First-principles data

crystal; symmetry; case; functional; remark; result
gas-phase dissociative ionization e⁻ + SiI(OMe) → Si(OMe) + I⁺ + 2 e⁻; -; -; ωB97M-V//ωB97X-D3(BJ); not checked against measurements; thermodynamic threshold (T = 0 K) 13.48 eV
N_O + H near the interface of amorphous Al2O3 on amorphous InGaZnO4; -; 2.5 Å into the amorphous InGaZnO4 from interface 1; TASK; "one site in one model; one charge is only metastable; the glass itself may hold the carrier; the same calculation in HSE06 missed its lab check"; Fermi level above the amorphous InGaZnO4 VBM at which charge states +1 and 0 have equal formation energy -0.05 eV
transition state of the gas-phase reaction CoCp(CO)2 + SiCl(OSiH3)3 → CoCl(CO)2 + Si(OSiH3)3(cyclo[CHCHCHCHCH]); -; "singlet path; second reactant: a molecular model of a chloride; surface modeled: silica"; ωB97X-D3(BJ); -; "d(Co–C) of the breaking bond 2.07 Å; Co-C Mayer bond order (breaking bond) 2.12; d(Si–Cl) of the breaking bond 2.75 Å; Si-Cl Mayer bond order (breaking bond) 0.34; forming Co–Cl bond length 3.19 Å; Mayer bond index for the forming Co-Cl bond 0.09"
gas-phase dissociative electron attachment e⁻ + GeH2(NMe2)2 → GeH2(NMe2)⁻ + NMe2; -; -; B2GP-PLYP-D3(BJ)//ωB97X-D3(BJ); not checked against measurements; thermodynamic threshold (T = 0 K) 1.59 eV
gaseous TiBr4; -; 10 Pa in 100 Pa of N2; unimolecular rate theory on ωB97M(2)//PBE0-D3(BJ); the same calculation in ωB97M-V missed its lab check on main-group rates; "log₁₀ k_uni,tot (s⁻¹), upper bound for one-step decomposition at T = 100 °C -27.9; log₁₀ k_uni,tot (s⁻¹), upper bound for one-step decomposition at T = 200 °C -18.9; log₁₀ k_uni,tot (s⁻¹), upper bound for one-step decomposition at T = 300 °C -13.2; log₁₀ k_uni,tot (s⁻¹), upper bound for one-step decomposition at T = 400 °C -9.3; conservative (lower-bound) decomposition temperature, total one-step unimolecular rate of 0.01 s⁻¹ 750 °C"
amorphous MoO3 with 4.1 OH per nm² (a model of molybdenum's native oxide); -; "reaction Hf(NMe2)4 → Hf(NMe2)3* + NMe2* (Hf(NMe2)4 = tetrakis(dimethylamido)hafnium) at a full inhibitor layer of (dimethylamino)trimethylsilane (bound by SiMe3(NMe2) + H* → SiC3H9* + C2H7N; 2.7 per nm²), 1.46 nm² cell"; rev-vdW-DF2//r2SCAN+rVV10; "not checked against measurements; a surface atom is drawn up, over an unknown barrier; from a constrained structure, not a true saddle; one patch of a glass that a learned potential made"; "E_TS relative to the separated reactants 0.18 eV; activation energy E_a referenced to the adsorbed state 0.86 eV; ΔE_TS = E_TS(with inhibitor) − E_TS(without inhibitor), best site on each surface 1.26 eV"
(001) SrTiO3/LaAlO3 perovskite SL; -; 3 and 1 cation planes in turn, stress-free, space group P4bm; r2SCAN+rVV10; not checked against measurements; "effective coordination number of La 10.8; maximum lanthanum offset with respect to its site in the ideal structure 0.16 Å; mean bond distance around Ti 1.942 Å; minimum Ti bond distance d_min 1.871 Å; effective coordination number of Ti 5.9; maximum titanium offset with respect to its site in the ideal structure 0.14 Å"
hydroxylated (0001) surface of wurtzite ZnO with 5.6 bridging OH groups per nm²; -; reaction HfCl4 → HfCl3* + Cl*, 1.08 nm² cell; HSE06-D3(BJ)//r2SCAN+rVV10; "r2SCAN+rVV10 missed its lab check on barriers; includes a rearrangement of the surface; the polar slab has an unscreened field"; activation energy E_a referenced to the adsorbed state 0.53 eV
gaseous AgF2⁺; -; triplet, cation of: silver difluoride; PBE0-D3(BJ)//ωB97X-D3(BJ); "the singlet is spin-contaminated, so the true gap is probably about twice this; a ground state's spin is unsure"; S–T gap E_singlet − E_triplet (without ZPVE) 0.01 eV
free-standing ZrO2 slab (parent phase: polar orthorhombic Pca21, orientation: (001), cation layers: 6); -; polar axis c, 1×2 cell, with 1 × (F⁻ added on the positive face and O replaced by F on the negative face) per 53 Å² cell; one-shot HSE06 on r2SCAN+rVV10 orbitals and geometries; "not checked against measurements; the k-mesh can miss a band edge"; "ionization potential of the positively poled surface 8.92 eV; ionisation energy at the polarisation's negative face 8.47 eV; depth of the conduction band minimum below the vacuum level of the positive polar face 3.69 eV; electron affinity χ of the negatively poled surface 3.23 eV; computed E_gap (counting any surface states) 5.23 eV"
a-InGaZnO (In:Ga:Zn = 2:1:3); -; "Zn atom (bonded to 4 O and 1 H; to 5 O without the defect; 1.84 Å from the defect) at an O vacancy holding one H (charge +1; as H on metal; the missing O was bonded to 1 In and 2 Zn; nearest metals Zn at 2.0 Å, Zn at 2.2 Å, In at 2.5 Å, Zn at 3.0 Å and In at 3.1 Å)"; DFT (r2SCAN); "such values missed their lab check; a learned potential made the glass; the sign means little, as η is near 1"; "⁶⁷Zn quadrupole coupling constant (C_Q) 22.6 MHz; η (EFG) 0.91"
α-quartz SiO2; P3221; Hf on Si's site next to a vacancy of O, charge -1, spin 1/2, about C1 symmetry, nucleus: O with 2 Si at 1.61 to 1.62 Å, 3.5 Å from the atom with the most spin; DD-PBE0 on HSE06 geometries; a lower, rearranged state exists; "isotropic ¹⁷O hyperfine constant A_iso -15.1 MHz; electron–nuclear dipolar coupling constant T for ¹⁷O (A∥ = A_iso + 2T) -1.09 MHz; ¹⁷O quadrupole coupling constant -5.47 MHz; Voronoi atomic spin population ρ 0.035 electrons"